Simulation summary

Cl2Cs2I2Mg in I4/mmm, No. 139, ε = -2.25% along [100], all other strain components zero / r²SCAN / total energy per atom referenced to zero strain 1.912 meV/atom / uniaxial stress (+ tensile, − compressive) -0.752 GPa